Calculated properties

We ran r2SCAN, from the optical spectrum on Ni4MgDy in F-43m and found that its free-carrier plasma frequency ω_p is 3.71 eV. We ran PBEsol, from the optical spectrum on Ti7O8N3 in C2/m (wavelength: 555, thickness: 200) and found that its free-carrier plasma frequency ω_p is 2.94 eV.